Simulation summary

PBE gives KNaSn7 in P3m1 a V/N of 31.1 Å³/atom.